Computed values

crystal; symmetry; theory; cell volume per atom [Å³/atom]
Sr4BiSb; I4mm; DFT-LDA; 36
La4AlFe3O12; Im-3m; DFT (PBE); 11
In2WO6; P4_2/mnm; DFT (PBE); 13
yttrium monochloride (YCl); R-3m; r²SCAN+rVV10; 28